Computed values

According to PBEsol, orthorhombic Ag1 F4 Fe1 [Cmmm, no. 65] has an enthalpy of formation of -1.7 eV/atom.

According to MACE-MPA-0 (machine-learned potential), rhombohedral Lu1 Se1 Te1 Tl1 [R3m, no. 160] has an enthalpy of formation of -1.2 eV/atom.